Computed values

Formula & Space group & Case & Functional & Result \\
\hline
rutile CrO$_2$(100) slab & - & 6.6 Å film & vdW-DF-cx & DOS near E$_F$ (about ±0.2 eV) 0.411 states/eV per atom; degree of spin polarisation around E$_F$ 99.86 %; highest spin magnetic moment among all atomic sites 2.285 μ_B \\
Sr2Ca6Ir & Fm-3m & (111) surface, 19.5 Å film & PET-MAD-S 1.6 (machine-learned potential) & surface energy γ 0.37 J/m² \\